Compound  Space group  Functional  Result
NiCu2Zn3  P-3m1, no. 164  r2SCAN  stiffness matrix element C11 253 GPa; stiffness matrix element C12 110 GPa; stiffness matrix element C13 77.4 GPa; stiffness matrix element C33 281 GPa; stiffness matrix element C44 38.1 GPa; stiffness matrix element C14 46.8 GPa
ZrTi4Ni2  Cmmm, no. 65  r2SCAN  small-sphere absorption in water over the 400–700 nm range 14 μm²/μm³; small-sphere absorption in water over the 700–1350 nm range 4.2 μm²/μm³
La2H4Po  R-3m, no. 166  r2SCAN  ⟨q_Bader⟩(La) 1.80 e; ⟨q_Bader⟩(H) -0.64 e; ⟨q_Bader⟩(Po) -1.03 e
Sr6Fe(CN2)2N3  P2_12_12, no. 18  r2SCAN shifted to the HSE06 gap  refractive index at 589 nm for light polarized along a 2.69; refractive index at 589 nm for light polarized along b 2.42; n_c(589 nm) 2.36
Ag3Bi3NpS8  R-3m, no. 166  r2SCAN  on-site magnetic moment m_Np 2.96 μB
NaAuS4O14  P21/c  r2SCAN  average atomic basin volume of sodium from Bader analysis 8.5 Å^3; average atomic basin volume of gold from Bader analysis 18.5 Å^3; average atomic basin volume of sulfur from Bader analysis 3.9 Å^3; average atomic basin volume of oxygen from Bader analysis 17.0 Å^3
C32H36Al2Cl2CrN2S2  P-1, no. 2  r2SCAN+rVV10 shifted to the HSE06 gap  RI at 589 nm (30° from the c axis) 1.64; refractive index at 589 nm in a direction 40° from the b axis 1.85; index of refraction at 23° to the a-axis for a wavelength of 589 nm 1.88
PdPtSb2  P-3m1, no. 164  r2SCAN  average atomic basin volume of palladium from Bader analysis 18.4 Å^3; average atomic basin volume of platinum from Bader analysis 21.3 Å^3; average atomic basin volume of antimony from Bader analysis 21.7 Å^3